Computed values

We ran Stillinger-Weber (force field) on Zn2SeS (P-4m2) and found that its ΔH$_{mix}$ relative to ZnSe (F-43m) and ZnS (F-43m) is 10.14 meV per atom. We ran HSE06 on ordered ZnSe$_{0.25}$S$_{0.75}$ (P-43m) (remark: doubtful: it includes the strain energy of another functional's geometry) and found that its ΔH$_{mix}$ relative to ZnSe (F-43m) and ZnS (F-43m) is 7.151 meV per atom. We ran AM05 on ordered ZnSe$_{0.75}$S$_{0.25}$ (P-43m) and found that its ΔH$_{mix}$ relative to ZnSe (F-43m) and ZnS (F-43m) is 7.065 meV per atom.